Calculated properties

vitreous SiO₂, reaction Si-O + HBr → Si-Br + H-O of one molecule with one Si-O bond, at one 1.63 Å bond picked for a low transition state, with the attacked Si bonded to 4 O, and the leaving O to 2 Si at an angle of 122° to the bond, in the product | r²SCAN+rVV10 (remark: a learned potential made the glass) | Bader charge of the attacked Si: 3.13 e | Bader charge of the leaving O: -1.47 e | Bader charge of the molecule's Br: -0.67 e | Bader charge of the transferred H: 0.66 e
In-Ga-Zn oxide (amorphous, 3:1:1 metal atomic ratio), O atom (bonded to 2 In and 1 Zn; to 3 In and 1 Zn without the defect; 3.28 Å from the defect) at an O vacancy (charge 0; the missing O was bonded to 3 In and 1 Ga; nearest metals Ga at 1.6 Å, In at 1.8 Å, In at 2.4 Å, In at 2.7 Å and In at 3.4 Å) | LAK on r²SCAN geometries (remark: such values missed their lab check; a learned potential made the glass) | quadrupole coupling C_Q of ¹⁷O: 2.90 MHz
clean Si-Co-Si trilayer-terminated CoSi₂(111), Al atom (in C2H5Al; bonded to C, and to 3 Si and 3 Co of the surface) of reacted AlEt3 (split into C2H5Al (on Co and Si) and 2 × C2H5 (on Si)), coverage 0.91 per nm² | RPBE ΔSCF on r²SCAN+rVV10 geometries (remark: not checked against measurements; other products may be lower) | core-level Al 2p3/2 binding-energy shift (relative to Al bonded to 3 C in gaseous AlEt3, after adding the adsorbate-free surface's work function): -1.22 eV
HfO₂ (amorphous, initially bare) after HBr adsorption to a surface coverage of 7.5 per square nanometer, 1.20 nm² cell | r²SCAN+rVV10 (remark: a rebuilt layer, which a real surface needn't reach; from a provisional projection; one patch of a glass that a learned potential made) | mean ICOHP of the intact back bonds to O before the modification (lifted surface Hf bonded to 5 Br of the added atoms): -6.24 eV | mean ICOHP of the intact back bonds to O after the modification (lifted surface Hf bonded to 5 Br of the added atoms): -4.68 eV
polar orthorhombic (Pca21) HfO2 with Ti on 12.5% of the cation sites, stress-free, one quasi-random Hf28Ti4O64 cell | r²SCAN+rVV10 (remark: not checked against measurements) | lattice constant a: 5.212 Å | lattice constant b: 4.978 Å | lattice constant c: 5.017 Å
In-Ga-Zn oxide (amorphous, 5:1:6 metal atomic ratio), O atom (bonded to 3 Zn at 1.89 to 1.91 Å), defect-free, quenched sample 3 | r²SCAN with semicore states (remark: such values missed their lab check; a learned potential made the glass) | quadrupole coupling C_Q of ¹⁷O: 3.32 MHz
Mo(110) slab with a p(2×1) array of O adatoms in threefold-coordinated hollows (½ monolayer), surface Mo atom (bonded to 2 O and 10 Mo, and to Cl of the adsorbate; 1.2 Å below the adsorbate-free surface's top heavy atom) beside intact adsorbed HfCl4, coverage 0.89 per nm² | PBEsol ΔSCF on r²SCAN+rVV10 geometries (remark: its lab check passed, but had no case like this; at best metastable, as a reacted form is lower) | core-level Mo 3d5/2 binding energy (from the Fermi level, calibrated to one measured line): 228.19 eV | core-level Mo 3d5/2 binding-energy shift (relative to the substrate's own line): 0.29 eV
dissociation of adsorbed CH₂CC into adsorbed CHCC and H on Rh(211) | harmonic transition-state theory on rev-vdW-DF2 (remark: this method missed its lab check on barriers) | log10 of the forward rate constant in s⁻¹ (200 °C): 4.6 | log10 of the forward rate constant in s⁻¹ (300 °C): 6.1 | log10 of the forward rate constant in s⁻¹ (400 °C): 7.2 | log10 of the backward rate constant in s⁻¹ (300 °C, per site at unit coverages): 7.1
Al₂O₃ on (0001) Al₀.₂₅Ga₀.₇₅N, N atom (bonded to 1 Al at 1.83 Å and 3 Ga at 1.94 to 1.96 Å; 1.1 Å into the Al0.25Ga0.75N from the interface at the N face (000-1) of Al0.25Ga0.75N) in a stack | PBEsol ΔSCF on HSE06 geometries (remark: atoms' shifts narrowly missed their lab check; one small model of the interface; the glass has partly ordered) | core-level N 1s binding-energy shift (relative to the mean line inside the Al0.25Ga0.75N): 0.00 eV | initial-state part of the N 1s shift (relative to the mean line inside the Al0.25Ga0.75N): -0.17 eV | final-state (screening) part of the N 1s shift (relative to the mean line inside the Al0.25Ga0.75N): 0.17 eV
bare (0001) face of ruthenium, reaction Hf(MeCp)2Me(OMe) → C14H19HfO* + H* (by C-H scission; Hf(MeCp)2Me(OMe) = methoxo(methyl)bis(methylcyclopentadienyl)hafnium) at a full inhibitor layer of bis(dimethylamino)dimethylsilane (bound by SiMe2(NMe2)2 → SiC6H17N2* + ½ H2; 1.9 per nm²), 1.57 nm² cell | optB88-vdW//r²SCAN+rVV10 (remark: not checked against measurements; the inhibitors move aside, over an unknown barrier) | transition-state energy (relative to the separated reactants): 0.73 eV | activation barrier (from the adsorbed state): 1.74 eV | shift of the transition-state energy by the inhibitor (inhibited less uninhibited surface, each at its best site): 2.31 eV | reaction energy (from the separated reactants to the adsorbed products): 0.09 eV
metathesis reaction MoO₂F₂ + Si₂H₆ → MoH(O)₂F + SiH₃SiH₂F in the gas phase | PBE0-D3(BJ)//ωB97X-D3(BJ) (remark: not checked against measurements) | reaction enthalpy at 298 K: 14.4 kJ/mol
CH₂CHC* dissociation to CHCHC* + H* over ε-TaN(101̄1) with N termination | RPBE//rev-vdW-DF2 (remark: not checked against measurements) | reaction energy (each species adsorbed separately): -0.16 eV
zinc blende GaP, point defect Ta_Ga, neutral, 2 unpaired electrons, 1e20 defects/cm³ | HSE06 (partly with r²SCAN force constants) + T-matrix and Boltzmann transport (remark: the same calculation in r2SCAN missed its lab check; leaves out scattering by the defect's spin or reorientation; from a small supercell, whose images affect the defect strongly) | lattice thermal conductivity at 300 K (with only the defect's mass change): 39.4 W/(m K) | lattice thermal conductivity at 300 K (with only the defect's force-constant change): 69.2 W/(m K)
amorphous Zn2SiO4, reaction Si-O + HF → Si-F + H-O of one molecule with one Si-O bond, at one 1.63 Å bond picked as typical, with the attacked Si bonded to 4 O, and the leaving O to 1 Si and 2 Zn at angles of 122° and 129° to the bond | r²SCAN on r²SCAN+rVV10 geometries (remark: barely checked against measurements; a learned potential made the glass; other bonds change too; probably about 0.2 eV too low, to judge by coupled cluster on molecules; the search is unsure in glasses with a metal; a higher saddle may lie on the way) | transition-state energy (relative to the free gas and the empty glass): 1.45 eV
amorphous oxide of Ga and Zn in the atomic ratio 1:5, Zn atom (bonded to 4 O; 3.52 Å from the defect) at an O vacancy (charge 0; the missing O was bonded to 4 Zn; nearest metals Zn at 1.5 Å, Zn at 1.7 Å, Zn at 2.0 Å, Zn at 2.1 Å and Zn at 2.8 Å) | HSE06 on r²SCAN geometries (remark: such values missed their lab check; a learned potential made the glass) | quadrupole coupling C_Q of ⁶⁷Zn: -18.3 MHz
amorphous In2O3, O atom (bonded to 3 In at 2.04 to 2.14 Å), defect-free, quenched sample 3 | r2SCAN meta-GGA (remark: such values missed their lab check; a learned potential made the glass) | quadrupole coupling C_Q of ¹⁷O: 5.06 MHz | field-gradient asymmetry η: 0.59
monoclinic ZrO₂ (P2₁/c), point defect Os_Zr, net spin 2 μB at charge +2 and 3 μB at charge +1 | HSE06 hybrid DFT (remark: a lower electronic state was found; the host also self-traps holes; such energies were too low in their lab check) | vertical emission energy if radiative (hole capture at charge +1): 0.19 eV | vertical photoionization energy (hole release from charge +2): 3.16 eV
RhAl intermetallic (Pm3̄m) | PBEsol + non-self-consistent spin-orbit coupling on rescaled r²SCAN geometries (remark: not checked against measurements) | bulk ballistic conductance per area at 300 K (along [011]): 0.422 ×10¹⁵ S/m²
gaseous ScBr, name: scandium monobromide | ωB97M-V without VV10//ωB97X-D3(BJ) (remark: a ground state's spin is unsure) | dipole moment: 4.00 D
B4C (Cm), interstitial Ta | r2SCAN meta-GGA (remark: the spin is unsure; a lower state may be missing) | unpaired electrons (charge +3): 0.0 | unpaired electrons (charge +1): 0.0 | unpaired electrons (charge 0): 1 | unpaired electrons (charge -1): 0.0 | unpaired electrons (charge -3): 0.0 | local moment on the Ta atom (charge 0, in its PAW sphere): 0.06 μB
WO(C2H4)Cl3 adsorbed on W(110) | RPBE//rev-vdW-DF2 (remark: the same calculation in rev-vdW-DF2 missed its lab check; a bond is so stretched that an adsorbate may be little more than its pieces; some starts fell apart, so it may be short-lived) | formation energy (against W(s), CH4(g), HCl(g), H2O(g) and H2(g)): -1.09 eV
vitreous AlN, one Ar atom | rev-vdW-DF2 on r²SCAN+rVV10 geometries (remark: not checked against measurements; a learned potential made the glass; in some cells a lower path may be missing, or one of the path's saddles is unconfirmed, so the barrier may be too low, or counted from a lower form of the glass) | barrier to diffusion (highest point of the easiest path through the glass, relative to the lowest site, median over 5 cells): 4.84 eV
In-Ga-Zn oxide (amorphous, 1:2:1 metal atomic ratio), O atom (neighbours Ga at 1.91 Å (which has 4 O), Ga at 1.95 Å (4 O), In at 2.23 Å (5 O), In at 2.30 Å (4 O); 2.88 Å from the defect) at an O vacancy (charge +1; the missing O was bonded to 3 In and 1 Ga; nearest metals In at 2.4 Å, In at 2.4 Å, In at 2.6 Å, Ga at 2.9 Å and Zn at 3.1 Å) | LAK on r²SCAN geometries (remark: not checked against measurements; a learned potential made the glass; it may ionize in a larger cell; this form is never the stable one in HSE06) | isotropic ¹⁷O hyperfine coupling: -134 MHz | principal ¹⁷O hyperfine value (smallest in size): -121 MHz | principal ¹⁷O hyperfine value (middle in size): -122 MHz | principal ¹⁷O hyperfine value (largest in size): -158 MHz
gas-phase reaction SiF3(acac) → SiF2(acac) + F, acac: acetylacetonato | a collision-limit estimate on CCSD(T)//PBE0-D3(BJ) (remark: not checked against measurements) | log10 of an upper bound on the high-pressure rate constant in s⁻¹ (200 °C): -36.4 | log10 of an upper bound on the high-pressure rate constant in s⁻¹ (300 °C): -27.1 | log10 of an upper bound on the high-pressure rate constant in s⁻¹ (400 °C): -20.5
H-covered Si(110) surface, apart from the reacting sites, reaction CH3* + H* → CH4(g) (recombinative desorption) at two bonded surface atoms (Si-CH3 and Si-H), 1.25 nm² cell | r²SCAN+rVV10 | C-H distance at the transition state (a bond that the reaction forms): 1.40 Å | Si-C distance at the transition state (a bond that the reaction breaks): 2.11 Å | Si-H distance at the transition state (a bond that the reaction breaks): 1.92 Å | lower bound on the transition state's imaginary frequency: 1245 cm-1
gas-phase reaction MoO₂Br₂ + CH₃OH → MoO₂(CH₃O)Br + HBr | transition-state theory with Eckart tunneling on PBE0-D3(BJ)//ωB97X-D3(BJ) (remark: the same calculation in ωB97M-V missed its lab check on rates) | log10 of the rate constant in cm³ molecule⁻¹ s⁻¹ (100 °C, high-pressure limit): -18.7 | log10 of the rate constant in cm³ molecule⁻¹ s⁻¹ (200 °C, high-pressure limit): -17.8 | log10 of the rate constant in cm³ molecule⁻¹ s⁻¹ (300 °C, high-pressure limit): -17.1 | log10 of the rate constant in cm³ molecule⁻¹ s⁻¹ (400 °C, high-pressure limit): -16.6
P2* on Al-terminated Al₃Ta(110) | optB88-vdW//rev-vdW-DF2 (remark: the same calculation in rev-vdW-DF2 missed its lab check) | formation energy (against PH3(g) and H2(g)): -2.06 eV
vitreous Al₂SiO₅, reaction Si-O + NH3 → Si-NH2 + H-O of one molecule with one Si-O bond, at one 1.66 Å bond picked as typical, with the attacked Si bonded to 4 O, and the leaving O to 1 Si and 2 Al at angles of 106° and 116° to the bond, at the transition state | r²SCAN+rVV10 (remark: a learned potential made the glass; other bonds change too; the attacked bond doesn't fully break) | Bader charge of the attacked Si: 3.20 e | Bader charge of the leaving O: -1.56 e | Bader charge of the molecule's N: -1.61 e | Bader charge of the transferred H: 0.68 e
amorphous InGaZnO4, O atom (bonded to 3 In and 1 Zn; 2.56 Å from the defect) at an O vacancy (charge 0; the missing O was bonded to 2 In and 2 Zn; nearest metals In at 1.4 Å, Zn at 1.8 Å, In at 2.4 Å, Zn at 2.8 Å and In at 3.8 Å) | r2SCAN meta-GGA (remark: such values missed their lab check; a learned potential made the glass) | quadrupole coupling C_Q of ¹⁷O: 2.19 MHz | field-gradient asymmetry η: 0.09
gaseous AlH2(acac), acac: acetylacetonate | ωB97X-D3(BJ) | dipole moment: 5.37 D
ZnS (F-43m), slip by 1/2[1-10] on (111), in the glide set | LDA on r²SCAN geometries (remark: not checked against measurements) | unstable stacking fault energy (also relaxed sideways): 885 mJ/m²
In-Ga-Zn oxide (amorphous, 4:2:3 metal atomic ratio), O atom (bonded to 2 In and 2 Zn; 3.74 Å from the defect) at an O vacancy holding two H (charge +2; as one H on metal and a hydroxyl; the missing O was bonded to 2 In and 2 Ga; nearest metals Ga at 1.8 Å, Ga at 2.2 Å, In at 2.4 Å, In at 2.5 Å and Zn at 3.5 Å) | LAK on r²SCAN geometries (remark: such values missed their lab check; a learned potential made the glass) | quadrupole coupling C_Q of ¹⁷O: 2.92 MHz